Simulation summary

Task: estimate the AM05 result for a neutral oxygen vacancy defect (site 12 of 12) in MoO₃ (molybdic oxide) [P1, #1] (calculated in a cell of 32 atoms).
Answer: net spin magnetization integrated over the cell 0.003 μ_B and maximum spin magnetic moment on a single atom 0.001 μ_B

Task: estimate the BEEF-vdW result for a neutral copper vacancy defect (site 4 of 5) in SrZrCu₁₀ [Pmmm, #47] (24-atom supercell, elemental reference states) (remark: doubtful: it includes the strain energy of another functional's geometry).
Answer: defect formation enthalpy ΔH_f 0.61 eV

Task: estimate the rMS-RPBEl result for a neutral Si vacancy (3-fold site) in Sc3Si5 [P31m] (24-atom cell).
Answer: density of states within about 0.4 eV of the Fermi energy 0.376 states/eV per atom

Q: What does hybrid DFT (HSE06) give for Sc4BiTe3 [Cmmm]?
A: The density of states within about 0.4 eV of the Fermi energy is 0.535 states/eV per atom, the VRH shear modulus G is 33.85 GPa, the E_VRH is 87.21 GPa, the Poisson's ratio from the Hill-averaged bulk and shear moduli is 0.288, the longitudinal acoustic velocity (polycrystalline average) is 4.256 km/s and the isotropic aggregate V_S is 2.322 km/s.

Q: What does PET-OMAD-S (machine-learned potential) give for Ag2Zn8Ga [C2/m]?
A: The mean atomic volume is 14.7 Å3/atom.

Task: estimate the hybrid DFT (HSE06) result for the Cu₄ZrS₄ (001) surface [I-42m, #121] (21.4 Å thick film).
Answer: VBM depth below vacuum 6.62 eV

Task: estimate the DFT (PBEsol) result for the (111) surface of Sc6In2O [Fm-3m] (20.5 Å film).
Answer: E_surf 1.38 J m-2

Q: What does DFT (r2SCAN) give for the Ag₃Cu₇ (101) surface [P4/mmm, #123] (5.6 Å thick film)?
A: The E_vac − E_F is 4.37 eV.

Task: estimate the hybrid DFT (HSE06) result for a neutral aluminum vacancy defect (8-fold site) in RuCu₂Al₃ [P4/mmm, #123] (24-atom supercell, elemental reference states) (remark: doubtful: it includes the strain energy of another functional's geometry).
Answer: defect formation enthalpy ΔH_f 1.41 eV

Task: estimate the DFT (PBEsol) result for YAlCO [P63mc].
Answer: bulk elastic modulus 162 GPa

Q: What does HSE12+SOC give for KNaHg₂Br₆ [R-3, #148] (remark: doubtful)?
A: The hole eff. mass (directional harmonic avg.) is 1.335 m_e.

Task: estimate the optB88-vdW result for the (100) surface of Ta3W2Mo [P2/m] (8.4 Å film).
Answer: density of states within about 0.2 eV of the Fermi energy 0.927 states/eV per atom

Q: What does DFT (r2SCAN) give for Sn substituting for Nb in Nb3Te4 [P63/m] (1 in 12)?
A: The substitutional energy is 2.26 eV.

Task: estimate the DFT-LDA result for Bi substituting for Se (site 1 of 3) in a sheet of Hf2PtS3Se3 (1 in 9) (remark: doubtful).
Answer: net spin magnetization integrated over the cell 0.332 μ_B and maximum spin magnetic moment on a single atom 0.125 μ_B

Task: estimate the DFT (r2SCAN) result for a neutral titanium vacancy defect in TiCoAl [I4mm, #107] (calculated in a cell of 27 atoms).
Answer: max. displacement of host atoms 0.100 Å

Q: What does hybrid DFT (HSE06) give for Ga substituting for In (site 2 of 5) in Mg3AgIn12 [P4/mmm] (8.33% Ga)?
A: The density of states within about 0.4 eV of the Fermi energy is 0.344 states/eV per atom.